First-principles data

* AgBS2, (100)-oriented slab, thickness: approx. 13 Å, indexing: ordered cell: SCAN+rVV10 ionization potential (IP) 5.95 eV
* LiUN2 (I4_1/amd, no. 141), (001) slab, 5.5 Å thin film: HSE ionization potential (IP) 3.00 eV
* BaAl2S4 (I422), (100) surface, 11.5 Å film: r²SCAN+D4 ionization potential (IP) 6.38 eV
* Tl2ZrBr6 (C2/m, no. 12), (110) slab, 11.9 Å thin film: HSE (remark: doubtful: the cells may differ in a second way, such as a distortion that only some of them made, so their differences needn't come from the stated change) ionization potential (IP) 7.47 eV
* NiAs-type MgTe (P63/mmc), (11-20) surface, 10.5 Å film: HSE ionization potential (IP) 5.83 eV
* YAuO (P4/nmm), (100) surface, 7.6 Å film: HISS+SOC ionization potential (IP) 4.01 eV
* LiYI4 (P2/m), sheet, 2 layers: r²SCAN ionization potential (IP) 6.66 eV
* WMoSSe3 (Pm), sheet, 1 layer: r²SCAN (remark: doubtful) ionization potential (IP) 5.73 eV